GaAlNAs [P2221], Sb substituting for As, 1 in 8
functional: r2SCAN+SOC
density of electronic states g(E) within roughly 0.4 eV on either side of the Fermi level: 0.138 states/eV per atom

rhombohedral ordered In₀.₇₅Ga₀.₂₅P₀.₂₅Sb₀.₇₅ [R3m], Se atom occupying a P lattice site (Se_P), 1 in 4
functional: LDA
density of electronic states g(E) within roughly 0.4 eV on either side of the Fermi level: 0.126 states/eV per atom

trigonal HfPd₃Al₂ [P-3m1], Au atom occupying a Pd lattice site (Au_Pd) (next to 7 Al, 1 Hf and 6 Pd), 1 in 18
functional: r2SCAN+SOC
density of electronic states g(E) within roughly 0.4 eV on either side of the Fermi level: 0.429 states/eV per atom

Ca2BiSb [R3m], neutral Bi interstitial, 32-atom cell
functional: vdW-DF3-opt2
density of electronic states g(E) within roughly 0.4 eV on either side of the Fermi level: 0.311 states/eV per atom

tetragonal PtNiRu₂ [P4mm]
functional: r2SCAN
remark: doubtful
density of electronic states g(E) within roughly 0.4 eV on either side of the Fermi level: 1.149 states/eV per atom

tetragonal LiNi₂P₂ [I4/mmm]
functional: mBEEF
density of electronic states g(E) within roughly 0.4 eV on either side of the Fermi level: 0.488 states/eV per atom

Ni2InO4 [I41/amd]
functional: r2SCAN
density of electronic states g(E) within roughly 0.4 eV on either side of the Fermi level: 0.367 states/eV per atom
spin polarization ratio near the Fermi energy: 97.98 %
maximum local spin moment: 1.341 μ_B

IrSn2 [Fm-3m], Na substituting for Ir, 1 in 8
functional: SOGGA
density of electronic states g(E) within roughly 0.4 eV on either side of the Fermi level: 0.387 states/eV per atom